Simulation summary

With r2SCAN+U+rVV10, we obtain for Pb2Cu2Cl7 (C2/m, no. 12) an avg. Bader charge (Pb) of 1.36 e, an avg. Bader charge (Cu) of 0.85 e and an avg. Bader charge (Cl) of -0.63 e.